Simulation summary

Formula	Symmetry	Method	rms displacement u_rms of O along [100] at T = 298 K [Å]	O rms displacement from equilibrium along b, ⟨u_b²⟩^(1/2), at 298 K [Å]	r.m.s. amplitude of thermal vibration of O along the c-axis at T = 298 K [Å]
neodymium metaborate	C2/c, monoclinic	DFT-r2SCAN	0.089	0.083	0.099